First-principles data

When P2Pd (space group I4/mmm) is calculated with vdW-DF-C09 (remark: without LO-TO splitting), the ω_max(Γ) is 239 1/cm.